Calculated properties

formula	case	functional	remark	result
bare Mo(110) slab	reaction [C4H10N]* + MoO2Cl2 → Cl* + [C4H10N]MoO2Cl* at a full inhibitor layer of butylamine (bound by BuNH2 → C4H10N* + ½ H2; 5.9 per nm²), less one molecule per cell,, surface cell area 1.54 nm², p = 10 Pa	transition-state theory on optB88-vdW//r2SCAN+rVV10	not checked against measurements; from a constrained structure, not a true saddle; other bonds change too; the adsorbed precursor is ionized, so this holds only at about one per cell; the top may be a constrained point on the way into the layer; with estimated vibrations	log10 of the net rate per site in s⁻¹, ignoring competing reactions (250 °C) -1.9; log10 of the net rate per site in s⁻¹, ignoring competing reactions (400 °C) -1.6; log10 of the net rate per site in s⁻¹, ignoring competing reactions (550 °C) -1.3
a-InGaZnO4 at a low density of 4.75 g/cm³	Zn atom (bonded to 4 O; 3.35 Å from the defect) at interstitial H (charge -1; as H on metal; nearest metals Ga at 1.6 Å, Ga at 2.0 Å, Ga at 2.8 Å, Zn at 3.3 Å and In at 3.4 Å)	DFT (r2SCAN)	not checked against measurements; a learned potential made the glass; usually not the lowest form at this charge; without the cell's charged background, about 0.2 eV higher per unit of positive charge; with the core hole its sign may differ	initial-state Zn 1s binding-energy shift (relative to its element's mean in the defect-free film) -0.34 eV; initial-state Zn 1s binding-energy shift (relative to the same atom without the defect) -0.27 eV
cleavage of CHCHCHCCH* into CHCHCH* and CHC* on MnP-type RhSi(011) terminated by Si (axis convention b < a < c)	-	r2SCAN+rVV10//rev-vdW-DF2	not checked against measurements	reaction energy (each species adsorbed separately) 0.08 eV
Cl2 on hydroxylated α-quartz SiO2(0001) with 9.7 geminal (Q2) silanols per nm²	coverage 0.70 × 10¹⁴ cm⁻², molecular state	ωB97M-V//r2SCAN+rVV10	the same calculation in r2SCAN+rVV10 missed its lab check	adsorption energy (negative if bound) -0.26 eV